Simulation summary

Q: What does r²SCAN+rVV10 give for Ca2RuSi (P4/nmm)?
A: The theoretical band gap is 0.00 eV.

Q: What does DFT (r2SCAN) give for YCoSn (Pnma)?
A: The magnetisation is 0.00 T, the size of the spin polarisation at Fermi level is 0.0 % and the lead of parallel spins over the best other order is -55 meV per magnetic atom.